Computed values

When SrEu(CN2)Br2 [Cm, monoclinic] is calculated with r2SCAN meta-GGA, the occupation n_2p per N atom is 4.0, the N 2p-band center vs. VBM (occupied states) is -5.71 eV, the occupation n_4p per Br atom is 5.6 and the Br 4p-band center vs. VBM (occupied states) is -5.07 eV.

When Ta3TeBr7 [Cm, monoclinic] is calculated with r2SCAN+rVV10, the occupation n_4p per Br atom is 5.2 and the Br 4p-band center vs. VBM (occupied states) is -4.00 eV.

We ran r2SCAN meta-GGA on Ba4AgAuO6 [Cmcm, orthorhombic] and found that its occupation n_2p per O atom is 5.3 and its O 2p-band center vs. VBM (occupied states) is -1.97 eV.

We ran r2SCAN meta-GGA on TaVSn [Cmcm, orthorhombic] and found that its occupation n_5p per Sn atom is 2.9 and its normalized first moment of the occupied Sn 5p projected density of states about EF is -3.77 eV.

When Sr4CuRu3O12 [I4/mmm] is calculated with r2SCAN+U, the occupation n_3d per Cu atom is 9.1, the normalized first moment of the occupied Cu 3d projected density of states about EF is -4.61 eV, the occupation n_4d per Ru atom is 5.7, the normalized first moment of the occupied Ru 4d projected density of states about EF is -4.78 eV, the occupation n_2p per O atom is 5.1 and the normalized first moment of the occupied O 2p projected density of states about EF is -3.84 eV.

When Ba4Pa3VO12 [Im-3m, cubic] is calculated with r2SCAN meta-GGA, the occupation n_5p per Ba atom is 5.9, the normalized first moment of the occupied Ba 5p projected density of states about EF is -15.22 eV, the occupation n_6d per Pa atom is 1.6, the normalized first moment of the occupied Pa 6d projected density of states about EF is -6.63 eV, the occupation n_5f per Pa atom is 1.8 and the normalized first moment of the occupied Pa 5f projected density of states about EF is -4.25 eV.

We ran r2SCAN+U on Rb2LaCeO4 [P2/m, monoclinic] and found that its occupation n_4p per Rb atom is 5.9, its Rb 4p-band center vs. VBM (occupied states) is -12.86 eV, its occupation n_5d per La atom is 1.2, its La 5d-band center vs. VBM (occupied states) is -4.17 eV, its occupation n_4f per La atom is 0.2 and its La 4f-band center vs. VBM (occupied states) is -3.35 eV.

When Pd9Pt2Sb [P4/mmm] is calculated with r2SCAN meta-GGA, the occupation n_5p per Sb atom is 3.0 and the normalized first moment of the occupied Sb 5p projected density of states about EF is -4.97 eV.

When CaCrP2O7 [P-1, triclinic] is calculated with r2SCAN+U, the occupation n_3d per Cr atom is 4.4, the Cr 3d-band center vs. VBM (occupied states) is -1.24 eV, the occupation n_3p per P atom is 1.1, the P 3p-band center vs. VBM (occupied states) is -7.13 eV, the occupation n_2p per O atom is 5.1 and the O 2p-band center vs. VBM (occupied states) is -4.85 eV.

We ran r2SCAN meta-GGA on Ba2Ag [Pnma, orthorhombic] and found that its occupation n_5p per Ba atom is 6.0, its normalized first moment of the occupied Ba 5p projected density of states about EF is -14.60 eV, its occupation n_4d per Ag atom is 9.9 and its normalized first moment of the occupied Ag 4d projected density of states about EF is -4.91 eV.

We ran r2SCAN meta-GGA on La2AuZn4Ge3 [P-4m2, tetragonal] and found that its occupation n_5d per La atom is 2.4, its normalized first moment of the occupied La 5d projected density of states about EF is -2.77 eV, its occupation n_4f per La atom is 0.2, its normalized first moment of the occupied La 4f projected density of states about EF is -1.87 eV, its occupation n_5d per Au atom is 9.6 and its normalized first moment of the occupied Au 5d projected density of states about EF is -4.97 eV.

When BiGaO3 [Pmc21, orthorhombic] is calculated with r2SCAN meta-GGA, the occupation n_6s per Bi atom is 1.7, the Bi 6s-band center vs. VBM (occupied states) is -8.20 eV, the occupation n_6p per Bi atom is 1.3, the Bi 6p-band center vs. VBM (occupied states) is -3.36 eV, the occupation n_4s per Ga atom is 0.5 and the Ga 4s-band center vs. VBM (occupied states) is -5.96 eV.

When NaTiCl2F2 [C2/c, monoclinic] is calculated with r2SCAN+U, the occupation n_3d per Ti atom is 2.1, the Ti 3d-band center vs. VBM (occupied states) is -2.71 eV, the occupation n_3p per Cl atom is 5.5, the Cl 3p-band center vs. VBM (occupied states) is -2.98 eV, the occupation n_2p per F atom is 5.6 and the F 2p-band center vs. VBM (occupied states) is -5.04 eV.

When Ta2TeSe2 [C2/m] is calculated with r2SCAN+rVV10, the occupation n_4p per Se atom is 4.4 and the normalized first moment of the occupied Se 4p projected density of states about EF is -3.44 eV.

When NaNdP2S6 [P-1, triclinic] is calculated with r2SCAN meta-GGA, the occupation n_5d per Nd atom is 1.7, the occupation n_3p per P atom is 2.9, the occupation n_3p per S atom is 4.6 and the S 3p-band center vs. VBM (occupied states) is -2.10 eV.

We ran r2SCAN+U+rVV10 on Cs4NaCr3Br12 [Im-3m] and found that its occupation n_5p per Cs atom is 6.0, its normalized first moment of the occupied Cs 5p projected density of states about EF is -7.77 eV, its occupation n_3d per Cr atom is 4.6, its normalized first moment of the occupied Cr 3d projected density of states about EF is -2.59 eV, its occupation n_4p per Br atom is 5.6 and its normalized first moment of the occupied Br 4p projected density of states about EF is -2.78 eV.